DFT-r2SCAN run on CoU2S5 (C2/c) finished: ω_p = 0.68 eV, √⟨v_F²⟩ = 1.43 ×10⁵ m/s, interconnect figure of merit ρλ = 163 ×10⁻¹⁶ Ω m², minimum plasma frequency = 0.59 eV, largest intraband plasma frequency = 0.76 eV, ρλ product along the best axis = 137 ×10⁻¹⁶ Ω m²
r2SCAN shifted to the HSE06 gap run on M-fergusonite erbium niobate (remark: 4f levels left out) finished: direct absorption edge (α = 1 μm⁻¹) = 5.40 eV, calculated absorption onset energy minus bandgap = 0.17 eV, direct absorption edge (α = 10 μm⁻¹) = 5.67 eV, absorption coefficient at 589 nm from direct transitions = 0.00 per μm, ideal solar cell efficiency for a 0.5 μm thick absorber with direct absorption only = 0.0 %
DFT-r2SCAN run on Y₃Mg₃Zn₂Al (P6̄2m, No. 189) finished: average Bader volume per Y atom = 19.1 Å3, average Bader volume per Mg atom = 8.9 Å3, average Bader volume per Zn atom = 37.9 Å3, average Bader volume per Al atom = 47.7 Å3
HSE06+SOC run on AgHg₂GaSe₄ (I4̄2m, No. 121) finished: CBM effective mass = 0.07 mₑ
DFT-r2SCAN run on Y₆IrSe₅ (C2/m, No. 12) finished: average interband ε₂ between 800 and 2500 nm = 14
DFT-r2SCAN run on NiPt2Zn (Cmmm) finished: formation energy from the elements = -0.4 eV atom⁻¹
DFT-r2SCAN run on Ni2SnSb (Pmmn) finished: calculated energy band gap = 0.0 eV
DFT-HSE06 run on SeS2 (P1) finished: calculated energy band gap = 2.1 eV
r2SCAN+rVV10 run on NdHoCl₃ (C2/m, No. 12) (remark: 4f levels left out) finished: formation energy relative to the convex hull = 4 meV per atom, crystal density = 5.19 g/cm^3
DFT-r2SCAN run on Ba₂MoN₃ (Cmce, No. 64) finished: imaginary part of the interband dielectric function at 0.5 eV = 18, imaginary part of the interband dielectric function at 0.75 eV = 10, imaginary part of the interband dielectric function at 1 eV = 6.6, imaginary part of the interband dielectric function at 1.25 eV = 7.4, imaginary part of the interband dielectric function at 1.5 eV = 3.3, imaginary part of the interband dielectric function at 2 eV = 1.6
r2SCAN shifted to the HSE06 gap run on LiGdO₂ (P2₁/c, No. 14) finished: direct absorption edge (α = 1 μm⁻¹) = 5.62 eV, calculated absorption onset energy minus bandgap = 0.28 eV, direct absorption edge (α = 10 μm⁻¹) = 6.27 eV, absorption coefficient at 589 nm from direct transitions = 0.00 per μm, ideal solar cell efficiency for a 0.5 μm thick absorber with direct absorption only = 0.0 %
DFT-r2SCAN run on TaSbO4 (Pnna) finished: incompressibility K = 102 GPa
r2SCAN+U shifted to the HSE06 gap run on V3O5 (P-1) finished: zero-frequency electronic refractive index = 2.63, ε_inf = 6.91, refractive index at 589 nm = 3.31, birefringence Δn at long wavelengths = 0.291, optical birefringence at 589 nm = 0.723, direct absorption edge (α = 1 μm⁻¹) = 1.88 eV [experiment: V3O5 (semiconducting low-temperature phase, P2/c): electronic permittivity = 3.3 (single crystal, 296 K, reflectance spectra)]
r2SCAN+rVV10 run on CaMgBi₂ (P4/nmm, No. 129) finished: principal component of the electric field gradient at the calcium site = 0.10 ×10²¹ V/m², η of the EFG at Ca = 0.00, size of the Ca NMR quadrupolar coupling C_Q = 0.099 MHz, frequency of the uppermost Ca NQR line = 0.021 MHz, principal component of the electric field gradient at the magnesium site = 0.10 ×10²¹ V/m², η of the EFG at Mg = 0.00
DFT-r2SCAN run on Sc₂RhCuAl₄ (Amm2, No. 38) finished: reflectivity (450 nm) = 46 %, reflectivity (550 nm) = 54 %, reflectivity (633 nm) = 55 %, reflectivity (650 nm) = 56 %
r2SCAN+U run on LiLaNp₂O₈ (Cmmm, No. 65) finished: magnetic moment per atom = 0.0 Bohr magnetons per atom